DFT results

TiGeO4 [Pmn21, #31]
functional: rigid-ion Morse (force field)
volume: 10 Å³/atom

CuZr [Cmcm], -1.5% biaxial strain in the (100) plane
functional: GGA-PBEsol
density of states within about 0.2 eV of the Fermi level: 0.957 states/eV per atom
mean Fermi velocity: 2.480 10⁵ m/s
energy relative to the unstrained cell: 4.919 meV/atom
mean in-plane stress, positive in tension: -2.696 GPa

Co2AlBi intermetallic [P21, #4], -1% [010] uniaxial strain
functional: GGA-PBE
remark: doubtful
density of states within about 0.2 eV of the Fermi level: 0.585 states/eV per atom

HfPdSe4 (hafnium palladium selenide) [P2/m, #10], (100) in-plane biaxial strain of +3%
functional: GGA-PBE
remark: doubtful
density of states within about 0.2 eV of the Fermi level: 0.227 states/eV per atom